Al_Si near the SiO2/Al0.25Ga0.75N polar-face interfaces, a-SiO2/Al0.25Ga0.75N(000-1) N-face, interface 2, 5.7 Å into the a-SiO2, site bonded to 4 O | HISS (remark: one site in one model; the same calculation in HSE06 missed its lab check) | effective correlation energy U (charge 0): -0.01 eV